Task: estimate the HISS result for a Zr-on-Y substitution (ZrY) (10-fold site) in yttrium nickel germanide Y₂NiGe₆ (No. 6) (1 in 8).
Answer: N(E) within ~0.4 eV of EF 0.192 states/eV per atom

Q: What does PBEsol+DMFT give for FeNiZn₂ intermetallic (No. 123)?
A: The largest persistent d-electron local moment in the paramagnet is 2.026 μ_B and the max. d-shell μ_inst is 2.401 μ_B.

Task: estimate the HISS result for Cd₂Zn₃S₂Se₃ (No. 160).
Answer: calculated minimum direct band gap 2.155 eV

Q: What does HSE give for a (0 0 1)-oriented surface of sodium praseodymium oxide NaPrO₂ (No. 141) (5.4 Å film)?
A: The net spin moment is 0.50 μ_B/atom.

Q: What does GGA-PBEsol give for neutral In on the Te site (InTe) in yttrium indium telluride Y₁₀In₃Te₃ (No. 189) (32-atom cell, from the pure elements)?
A: The formation energy E_f is 1.64 eV.

Q: What does PET-OMat-S (machine-learned potential) give for a neutral Cu interstitial in LaY2Cu2Al7 (C2/m) (36-atom cell, from the pure elements)?
A: The formation energy E_f is 2.22 eV.

Q: What does r²SCAN give for an Ir-on-Ge substitution (IrGe) in copper germanium telluride (Cu₂GeTe₃) (No. 8) (1 in 5)?
A: The energy of substitution is 0.67 eV.

Q: What does r²SCAN give for a Cd-on-Ti substitution (CdTi) in L12 TiPd₃ (No. 221) (1 in 8)?
A: The a-axis lattice constant is 3.910 Å, the average distance from the dopant site to its 12 nearest neighbors is 2.823 Å and the atomic volume change ΔΩ/Ω0 is 0.911 %.

Q: What does GGA-PBEsol give for Ir₄Co₆AgRh intermetallic (No. 42)?
A: The E_form is 0.15 eV atom⁻¹.

Task: estimate the LDA result for a (11-20)-oriented surface of ZnSnSbBi (No. 160) (9.1 Å film).
Answer: calculated energy gap 0.00 eV

Task: estimate the HSE result for a Si-on-As substitution (SiAs) (next to 6 Rh and 3 Sc) in scandium rhodium arsenide ScRhAs (No. 157) (1 in 9).
Answer: energy of substitution -0.61 eV

Task: estimate the GGA-PBEsol result for an As-on-Sn substitution (AsSn) (site 2 of 4) in Si₆CSn₄Ge (No. 1) (1 in 12).
Answer: energy of substitution 0.31 eV